DFT results

[r2SCAN] Sc2Cu2Si3 (space group Cmcm): volume = 15.3 Å³ per atom
[r²SCAN0] triclinic yttrium aluminum ruthenium oxide (Y16Al15RuO48) (space group No. 2): ΔHf = -3.63 eV per atom
[RPBE] hexagonal close-packed yttrium(0001) surface: N adsorption energy (RPBE) = -2.63 eV
[r²SCAN+rVV10] Ag16Be8Sn8Te32Cl (space group Cm), no spin: ΔHf = -0.17 eV per atom
[r2SCAN] rhombohedral nickel oxide (Ni5O8) (space group No. 166): volume = 10.1 Å³ per atom
[r2SCAN] orthorhombic Sm2Ir2Cd intermetallic (space group No. 71), (101) surface plane: electron work function = 3.13 eV
[r²SCAN+rVV10] Cu2ZnIn2S5 (space group Cm), neutral Cu vacancy: change in total supercell magnetisation on introducing a vacancy = 0.11 Bohr magnetons
[the study of a molecule's splitting in DFT (r²SCAN, on a path from the gas that only a learned potential relaxed)] TiNb2C2 (space group C2/c), (10-1) surface (remark: on (10−1)): energy barrier for dissociating gaseous H2 on the surface (r²SCAN) = 0 eV
[r2SCAN] C15 YCo2: magnetization M = 0.67 μB per atom; vs experiment: YCo2 (amorphous): saturation moment per atom = 1.07 μB (approximate, moment per Co atom)
[HSE06] monoclinic Bi4O3(BO3)2 (space group No. 14): calculated Eg^dir = 4.00 eV, calculated band gap with SOC = 3.53 eV; vs experiment: band gap = 3.02 eV
[r²SCAN+rVV10] monoclinic bismuth gallium oxide (Bi5Ga2O12) (space group No. 12): ρ_calc = 9.01 g/cm³, energy above the convex hull of competing phases = 54 meV/atom, cohesive energy per atom = 4.22 eV per atom, N(EF) = 0.33 per eV per atom
[r2SCAN] monoclinic Mn5Fe2 intermetallic (space group No. 15): ΔHf = 0.08 eV per atom
[r2SCAN] monoclinic TbMoO4Cl (space group No. 12) (remark: 4f moments left out): magnetization M = 0.00 μB per atom
[r2SCAN] hexagonal lutetium tungsten nitride (LuWN2) (space group No. 194): ρ_calc = 14.28 g/cm³, energy above the convex hull of competing phases = 329 meV/atom, cohesive energy per atom = 6.40 eV per atom, N(EF) = 0.62 per eV per atom
[r2SCAN] rhombohedral magnesium indium tin oxide (MgIn2SnO6) (space group No. 146), (0001) surface plane (remark: may be polar): surface formation energy = 1.33 J/m²
[r2SCAN] cubic V2MoOs intermetallic (space group No. 225): volume = 13.8 Å³ per atom